{"compound": "α-cristobalite SiO₂(101) with a single-silanol density of 4.9 nm⁻²", "system": "reaction O-H* + ZnMe2 → O-ZnMe* + CH4 (first ligand exchange), 1.63 nm² cell", "method": "transition-state theory on r²SCAN+rVV10", "remark": "this method missed its lab check on barriers", "log10 of the rate constant of crossing the barrier in s⁻¹ (from the adsorbed state, 300 °C)": 8.2, "log10 of the rate constant of crossing the barrier in s⁻¹ (from the adsorbed state, 400 °C)": 8.8}